crystal & space group & theory & result \\
\hline
Pt$_2$CsS$_3$ & R$\bar{3}$m, rhombohedral & r²SCAN & band gap E$_g$ neglecting spin-orbit coupling (r2SCAN) 1.46 eV \\
InRb$_2$Cs$_3$I$_6$ & C2/m, monoclinic & r²SCAN+rVV10 & average QTAIM atomic volume of Cs 42.0 Å³; average QTAIM atomic volume of Rb 30.8 Å³; average QTAIM atomic volume of In 35.0 Å³; average QTAIM atomic volume of I 61.9 Å³ \\